According to MACE-MPA-0 (machine-learned potential), Nb4Ir5 [No. 139] has a c44 of 136.2 GPa, a highest phonon frequency at q = 0 for the cell used in the calculation of 215.7 1/cm, a Voigt-Reuss-Hill Poisson ratio ν_VRH of 0.324, a longitudinal sound velocity v_l (polycrystalline) of 5.218 km s⁻¹, a transverse acoustic velocity v_T in polycrystalline form of 2.661 km s⁻¹ and an elastic-constant Debye temperature T_D of 351.8 K.
According to SevenNet-0 (machine-learned potential), LaYMg4Cd2 [P4/mmm] has a c44 of 16.06 GPa, a highest phonon frequency at q = 0 for the cell used in the calculation of 216.4 1/cm, a formation energy referenced to the P4/mmm phases of LaYCd6 and LaYMg6 of -11.78 meV per atom, a Voigt-Reuss-Hill Poisson ratio ν_VRH of 0.395, a longitudinal sound velocity v_l (polycrystalline) of 3.606 km s⁻¹ and a transverse acoustic velocity v_T in polycrystalline form of 1.500 km s⁻¹.